Simulation summary

crystal, symmetry, case, experimental value, method, remark, result
Ag3Sb, Pmmn, "(100)-oriented surface, 9.8 Å film", -, optB88-vdW, -, E_vac − E_F 4.65 eV
FePt2Ni, Pmmm, "(110)-oriented surface, 6.5 Å film", -, optB88-vdW, doubtful: it includes the strain energy of another functional's geometry, surface energy γ 2.07 J m-2
Mo3Te4Se2, -, sheet, -, DFT-PBE, -, mean nearest-neighbour distance 2.630 angstrom; thickness t measured between outermost atomic centres 3.784 angstrom; unit-cell parameter a 6.012 angstrom; mean nearest-neighbour (NN) distance of tellurium for a coordination number of 3 2.736 angstrom; mean nearest-neighbour (NN) distance of selenium for a coordination number of 3 2.546 angstrom
GaAlN2, P3m1, -, -, PBE0, -, calculated largest gap near E_F 4.456 eV; calculated HOMO-LUMO gap 4.456 eV
ordered InP0.5As0.5, I-42d, "(110)-oriented surface, 6.4 Å film", -, optB88-vdW, doubtful: it includes the strain energy of another functional's geometry, surface energy γ 0.71 J m-2
Al2Cu, P-3m1, "Fe atom occupying a Cu lattice site, 1 in 9", -, DFT-PBEsol, -, energy of substitution 0.15 eV
SrCdF4, R-3m, "(11-20) surface, 7.9 Å film", -, DFT-PBEsol, -, mean nearest-neighbour distance 2.301 angstrom; vertical distance between the film's topmost and bottommost nuclei 6.067 angstrom; minimum nearest-neighbour distance 2.242 angstrom
A15 Nb3Sn, Pm-3n, "Sb atom occupying a Sn lattice site, 25% Sb", -, DFT-PBE, doubtful, DOS within ~0.4 eV of E_F 0.968 states/eV per atom
B2CTe, R3m, -, -, DFT-PBE, -, DOS within ~0.4 eV of E_F 0.208 states/eV per atom
TiNbC2, R-3m, "(11-20) surface, 7.7 Å film", -, DFT-r2SCAN, -, mean nearest-neighbour distance 2.118 angstrom; vertical distance between the film's topmost and bottommost nuclei 6.189 angstrom; minimum nearest-neighbour distance 2.037 angstrom
MoP2, Cmc21, "(010)-oriented surface, 16.7 Å film", -, DFT-PBE, doubtful: it includes the strain energy of another functional's geometry, surface energy γ 1.28 J m-2
ordered Zr0.2Ti0.8N, I4/m, -, -, PET-OMat-S (machine-learned potential), without LO-TO splitting, highest phonon wavenumber at q = 0 (without LO–TO splitting) 591 cm⁻¹
MoGeSi, Pmn21, "(100)-oriented surface, 6.7 Å film", -, DFT-PBE, doubtful: it includes the strain energy of another functional's geometry, surface energy γ 1.97 J m-2
ordered In0.5Ga0.5Se, P-3m1, -, -, PBE+D3(BJ), -, elastic stiffness c13 10.95 GPa; elastic stiffness c33 36.15 GPa; elastic stiffness c44 8.95 GPa
TaMoSSe3, P3m1, -, -, DFT-PBE, -, DOS within ~0.4 eV of E_F 0.356 states/eV per atom
Sc2TiSiO7, Cm, -, -, DFT-PBEsol, -, Θ_D (elastic) 595.4 K
Cd3SSeTe, P3m1, "(11-20)-oriented surface, 4.3 Å film", -, DFT-PBEsol, -, surface energy γ 0.25 J m-2
w-BN, P63mc, "(11-20) surface, 12.8 Å film", -, DFT (LDA), -, VBM depth below vacuum 7.03 eV
YInN2, I41/amd, "(001)-oriented surface, 4.6 Å film", -, DFT-HSE06, "doubtful: the step to a band edge, which was taken from another method's bands, may not hold here", electron affinity (EA) 3.71 eV
ordered Ba0.5Sr0.5Si2, P2/m, -, -, DFT-PBEsol, -, unit-cell parameter a 5.140 angstrom; lattice parameter b 4.022 angstrom; length of lattice vector c 6.912 angstrom
Cd3CoSe2S2, Amm2, -, -, optB88-vdW, doubtful: it includes the strain energy of another functional's geometry, formation energy per atom -0.49 eV atom⁻¹
Cd3SnS4, Cmmm, "As atom occupying a S lattice site (next to 4 Cd and 2 Sn), 12.5% As", -, revPBE, "doubtful: the average over energy may be far from the value at the Fermi level itself, and can even change the other way", DOS within ~0.4 eV of E_F 0.194 states/eV per atom
In, I4/mmm, "(001) surface, 11.3 Å film", "In (tetragonal, I4/mmm): work function = 4.12 eV", DFT-PBEsol, -, E_vac − E_F 4.09 eV
Cd4SSeTe2, R3m, -, -, DFT-PBEsol, without LO-TO splitting, highest phonon wavenumber at q = 0 (without LO–TO splitting) 265 cm⁻¹
NbWGe2Si2, C2/m, "(100)-oriented surface, 16.3 Å film", -, DFT-r2SCAN, -, mean nearest-neighbour distance 2.612 angstrom; vertical distance between the film's topmost and bottommost nuclei 14.93 angstrom; minimum nearest-neighbour distance 2.486 angstrom
orthorhombic NiSi, Pnma, "(001)-oriented surface, 11.0 Å film", NiSi (Pnma): work function = 4.7 eV, DFT-PBE, -, E_vac − E_F 4.41 eV
Sn3Si4, R3m, -, -, DFT-PBE, -, formation energy per atom 0.19 eV atom⁻¹
HfSnS4, Imma, "(110)-oriented surface, 5.1 Å film", -, DFT-r2SCAN, -, mean nearest-neighbour distance 2.390 angstrom; vertical distance between the film's topmost and bottommost nuclei 3.544 angstrom; minimum nearest-neighbour distance 2.359 angstrom
SbBr3, R-3, "sheet, 2 layers", -, r2SCAN+D3(BJ), -, VBM depth below vacuum 6.99 eV
Na3Li3Cl4I2, P2/m, -, -, HSE06@PBE, -, calculated band gap 3.97 eV
Ga2AlP3, Imm2, "(100) surface, 5.8 Å film", -, DFT (LDA), -, electron affinity (EA) 5.34 eV
Al6As5Sb, P3m1, -, -, MACE-MPA-0 (machine-learned potential), -, elastic stiffness c44 28.50 GPa